Computed values

Formula, Space group, System, Functional, Remark, Result
monoclinic HfO2, P21/c, "Sc on Hf's site next to interstitial Cu, net spin 1 μB at charge +1 and 0 μB at charge 0", DFT (r2SCAN), "the host also self-traps holes; from an extrapolated curve; such barriers missed their lab check, and real ones can be far lower", "ΔEb for hole capture, q = 0 (classical, from potential energy curves along the configuration coordinate) 0.08 eV"
a-HfO2 on a-InGa3Zn2O8, -, added F atom (bonded to 1 Zn at 2.02 Å and 1 Hf at 2.04 Å with an angle of 122°; 0.5 Å into the amorphous HfO2 from the interface) at an O vacancy with added 2 F (charge +2; 1.5 Å into the amorphous HfO2 from the interface) in a stack, r²SCAN ΔSCF on HSE06 geometries, atoms' shifts narrowly missed their lab check; one small model of the interface; includes a wider rearrangement of the stack, "core-level F 1s binding energy (on a scale that puts the mean O 1s line of the amorphous HfO2 at 531 eV, calibrated to one measured line of each element) 685.60 eV"
the gas-phase oxidative addition NbHCp2 + NH3 → NbH2(NH2)Cp2, -, -, transition-state theory with Eckart tunneling on ωB97M-V//ωB97X-D3(BJ), "this method missed its lab check on rates; needs a change of spin, so may be far slower; another path, which needs no crossing of spins, may set the rate; may be far slower at low pressure", "log10 of the fraction of collisions leading to reaction at 100 °C (singlet path, high-pressure limit) -13.2; log10 of the fraction of collisions leading to reaction at 200 °C (singlet path, high-pressure limit) -11.5; log10 of the fraction of collisions leading to reaction at 300 °C (singlet path, high-pressure limit) -10.4; log10 of the fraction of collisions leading to reaction at 400 °C (singlet path, high-pressure limit) -9.5"
diamond-cubic Ge, Fd-3m, "In on Ge's site next to N on Ge's site, in its lowest form at each charge", DFT (r2SCAN), -, minimum principal component of the elastic dipole tensor for q = 0 (positive = expansive) -7.2 eV; intermediate eigenvalue of the elastic dipole tensor in charge state 0 (positive for lattice expansion) -7.2 eV; largest principal value of the elastic dipole tensor in charge state 0 (positive for lattice expansion) -6.0 eV
a-Hf2Si2O5N2, -, "reaction Hf-O + NH3 → Hf-NH2 + H-O of one molecule with one Hf-O bond, at one 1.89 Å bond picked as typical, with the attacked Hf bonded to 3 O and 2 N, and the leaving O to 1 Si and 1 Hf at an angle of 157° to the bond", r²SCAN+rVV10, a learned potential made the glass, zero-point energy correction to the pre-reaction complex energy (relative to the free gas and the empty glass) 0.13 eV
"p(2×2)-O/Ir(111) (0.25 ML, fcc hollow)", -, "Cl atom (in Cl2Ga; bonded to Ga, and to Ir of the surface) of reacted GaCl3 (split into Cl2Ga (on Ir) and Cl (on Ir)), adsorbed at a surface density of 0.98 × 10¹⁴ per cm²", r²SCAN ΔSCF on r²SCAN+rVV10 geometries, "its lab check passed, but had no case like this; other products may be lower", "binding energy of the Cl 2p3/2 photoemission line (zero at the Fermi level, calibrated using one measured line) 198.04 eV"
bond-breaking step that turns adsorbed RuCl2 into adsorbed RuCl plus chlorine adatom on Al/Ru-terminated RuAl(110), -, -, optB88-vdW//rev-vdW-DF2, this method puts whole depositions too far uphill, reaction energy at infinite separation of the adsorbed species -0.25 eV
amorphous CaMgSi2O6, -, "reaction Si-O + NH3 → Si-NH2 + H-O of one molecule with one Si-O bond, mean over 3 typical bonds", r²SCAN+rVV10, "barely checked against measurements; a learned potential made the glass; probably about 0.2 eV too low, to judge by coupled cluster on molecules; the search is unsure in glasses with a metal; at some sites it includes a lasting rearrangement of the glass", transition-state energy relative to the gas-phase molecule and pristine glass 1.98 eV
the gas-phase protolysis MoO2Cl2 + PH3 → MoO2(PH2)Cl + HCl, -, -, ωB97X-D3(BJ), -, activation entropy at 298 K and 1 bar relative to the separated reactants on the singlet surface -141.1 J/(mol K); vibrational zero-point component of Δ‡H on the singlet PES referenced to the separated reactants -2.7 kJ mol⁻¹
rutile TiO2, "P4_2/mnm, no. 136", "titanium-site chromium (Cr_{Ti}), total magnetic moment 0 μB for q = +2 and 1 μB for q = +1", HISS, "a lower electronic state was found; depends on the cell's size; the host also self-traps holes; such barriers missed their lab check, and real ones can be far lower", "ΔEb for hole capture, q = +1 (classical, from potential energy curves along the configuration coordinate) 0.20 eV; hole capture barrier from Marcus theory (initial charge state +1) 0.16 eV"
BN, F-43m, "Ni on B's site, charge +1, spin 1, about Cs symmetry, nucleus: N with 4 B at 1.55 to 1.57 Å, 3.97 Å from the atom with the most spin, mean of 2 alike", hybrid DFT (HSE06), -, ¹⁴N principal hyperfine coupling constant (smallest in magnitude) 1.48 MHz; intermediate-magnitude principal value of the ¹⁴N hyperfine tensor 1.53 MHz; ¹⁴N hyperfine A-tensor eigenvalue with the largest absolute value 3.59 MHz; core-polarization contribution to the ¹⁴N isotropic hyperfine coupling constant -0.55 MHz
reaction Ru(cymene)(chd)* + O* → Ru(cyclo[C(CH(CH3)2)CHCHC(CH2)CHCH])(chd)* + OH* on Ru(0001) precovered with 7.5 O per nm², -, "1.59 nm² cell, chd: 1,3-cyclohexadiene, cymene: p-cymene", harmonic transition-state theory on RPBE//rev-vdW-DF2, "includes a transfer of charge that depends on the cell, and is probably overstated; may be too fast, as any rise to the separated fragments isn't counted", base-10 logarithm of the per-site forward rate constant in s⁻¹ at 200 °C and unit coverages -8.0; base-10 logarithm of the per-site forward rate constant in s⁻¹ at 300 °C and unit coverages -4.5; base-10 logarithm of the per-site forward rate constant in s⁻¹ at 400 °C and unit coverages -2.0
Cu, "Fm-3m, no. 225", "pair of substitutional Al and Co atoms on the Cu sublattice, periodic simulation cell of 108 sites", PBEsol on rescaled r²SCAN geometries, "not checked against measurements; only an order of magnitude, with no vibrational entropy", log10 of the equilibrium association constant K = [XY]/([X][Y]) in dilute solution at 100 °C (pair and free-solute concentrations per host atom) 3.0; log10 of the equilibrium association constant K = [XY]/([X][Y]) in dilute solution at 400 °C (pair and free-solute concentrations per host atom) 2.3
Ti_Ru substitutional defect at the coincidence-site interface of RuAl(110) and cubic (3C) SiC(111) with Si termination, -, "solute coverage 1 atom per 1.64 nm², 13:20 coincidence cell, 16.1° rotation, SiC strained 0.8% and -1.3%", DFT (PBEsol), "the same calculation in r2SCAN missed its lab check; an idealized interface, with no sites tried inside the SiC", "change in Griffith work of interfacial separation per solute atom (Rice-Wang, negative if embrittling), solute on the RuAl fracture surface -0.43 eV"
clean GaSb(110), -, "etch step *Ga + *SbH2 + HCl(g) → *Ga-Cl + SbH3(g) (HCl turning SbH2 into SbH3; once the site has reacted with 2 HCl), periodic slab with a lateral area of 1.58 nm²", r²SCAN+rVV10, the saddle covers only a later part of the step, "μ⊥(TS) − μ⊥(initial surface) per cell, positive toward the vacuum 0.10 e Å"
formation of Mo(CH2CHCHCH2)2(SiH3)2 from Mo(CH2CHCHCH2)2 and Si2H6 by gas-phase oxidative addition, -, -, ωB97M-V//ωB97X-D3(BJ), "this method missed its lab check on transition metals' reaction enthalpies; a species has a lower, rearranged form; the bond is only partly broken in the product", reaction enthalpy ΔHr (298 K) -157.2 kJ mol⁻¹; Gibbs free energy of the products relative to the reactants at 100 °C and 1 bar -79.1 kJ mol⁻¹; Gibbs free energy of the products relative to the reactants at 200 °C and 1 bar -57.8 kJ mol⁻¹; Gibbs free energy of the products relative to the reactants at 300 °C and 1 bar -36.5 kJ mol⁻¹; Gibbs free energy of the products relative to the reactants at 400 °C and 1 bar -15.3 kJ mol⁻¹
zinc blende GaAs, "F-43m, no. 216", "arsenic-site fluorine (F_{As}), total magnetic moment 1 μB for q = +1 and 0 μB for q = 0", HISS, one charge is never the lowest (negative U); it has rearranged away from the named sites; this method missed its lab check, (+1/0) CTL above the VBM 0.61 eV; (+1/0) CTL below the CBM 1.11 eV
ordered Hf0.5Zr0.5O2, "Pc, no. 7", "vacancy–vacancy defect pair (V_{O}–V_{O}), on the O site with 2 Hf + 2 Zr neighbours at a mean 2.19 Å and the O site with 2 Hf + 2 Zr neighbours at a mean 2.19 Å, net spin 0 μB at charge 0 and 1 μB at charge -1, metastable configuration at charge 0", hybrid DFT (HSE06), one charge is never the lowest (negative U); the host also self-traps holes; such values missed their lab check, 0 K emission peak width (FWHM) for capture of a VBM hole by the -1 charge state 0.45 eV
step RhCl3* + Zn* → RhCl2* + ZnCl* on Rh(111) with a preadsorbed Zn coverage of 15.9 nm⁻², -, simulation cell of 1.01 nm² in the surface plane, r²SCAN+rVV10//rev-vdW-DF2, "the same calculation in rev-vdW-DF2 missed its lab check on clean surfaces' barriers; the energy of spin polarization is rev-vdW-DF2's; only an estimate, as no saddle converged; the slab's lower magnetic state isn't used; a reactant or product has no intact minimum; it binds differently on the clean surface", "ETS(covered) − ETS(clean), both relative to the gas phase 4.76 eV"
β-Si3N4, -, "silicon-site rhenium (Re_{Si}), charge +2, spin 1/2, about Cs symmetry, nucleus: Si with 4 N at 1.71 to 1.79 Å, 3.17 Å from the atom with the most spin", r²SCAN on HSE06 geometries, -, atomic spin population (Voronoi partitioning) 0.007 electrons
"Si(100)-(2×1), with one OH and one H on each dimer, and every OH on the same side of the row", -, "surface O atom (bonded to H and Si, and to Sn of the adsorbate; donating an H bond to O; level with the adsorbate-free surface's top heavy atom) beside intact adsorbed SnCl4, coverage 0.85 per nm²", HSE06 ΔSCF on r²SCAN+rVV10 geometries, "its lab check passed, but had no case like this; the surface is metastable, as it has a lower form; at best metastable, as a reacted form is lower", BE(O 1s) relative to E_vac of the surface prior to adsorption (single-line experimental calibration) 537.18 eV
rhombohedral LaAlO3, R-3c, "Mg on Al's site next to a vacancy of O, in its lowest form at each charge", DD-r²SCAN, "rough, as the host's stress is far from linear; not checked against measurements", "relaxation volume in charge state -1 with the Fermi level at the valence band maximum 4.9 Å3; trace of the relaxation volume tensor for q = -1, EF at the CBM 6.2 Å3; biaxial strain coefficient of the formation energy ((001) plane, tensile strain positive) in charge state -1, Fermi energy at the valence-band maximum -96 meV/%; minimum ∂E_form/∂ε over orientations, uniaxial tension along [100] with lateral relaxation, charge state -1, Fermi level at Ev -79 meV/%; max. dE_f/dε over orientations (uniaxial stress ∥ [100], tensile ε > 0, q = -1, EF = E_VBM) 6 meV/%"
wurtzite AlN, P63mc, "Be on Al's site next to a vacancy of N, charge -1, spin 1/2, about Cs symmetry, nucleus: N with 4 Al at 1.88 to 1.91 Å, 1.91 Å from the atom with the most spin, mean of 2 alike", r²SCAN on HSE06 geometries, -, e²Qq/h (¹⁴N) 0.14 MHz; atomic spin population (Voronoi partitioning) 0.028 electrons
Al(CH3)2Cl2(ads) → Al(CH3)Cl2(ads) + CH3(ads) on Al-terminated ZrAl3-type ZrAl3(110), -, -, harmonic transition-state theory on rev-vdW-DF2, this method missed its lab check on barriers; the saddle is mainly another motion than the bond's breaking; further bonds break past the saddle, "decadic logarithm of the forward rate coefficient in s⁻¹ at 200 °C 7.5; decadic logarithm of the forward rate coefficient in s⁻¹ at 300 °C 8.4; decadic logarithm of the forward rate coefficient in s⁻¹ at 400 °C 9.0; log10 kb (s⁻¹ per site, unit coverages) at 300 °C 4.4"